YAgNiGe2 (#119) / DFT-PBEsol / density of states within about 0.2 eV of the Fermi level: 0.408 states/eV per atom / shear modulus (Hill average): 47.37 GPa / Young's modulus (Hill average): 125.0 GPa / elastic constant C11: 164.0 GPa / elastic constant C12: 74.87 GPa / elastic constant C13: 95.24 GPa
LaYRu2Co2B4 (#21) / rev-vdW-DF2 / density of states within about 0.2 eV of the Fermi level: 0.294 states/eV per atom